Rh₃Al₄(0001) [R-3m], 13.4 Å thick film by SevenNet-l3i5 (machine-learned potential) -> surface energy 1.3 J/m2
SrPd₂Sb(010) [Pnma], 10.6 Å thick film by DFT-HSE06 -> calculated band gap 0.0 eV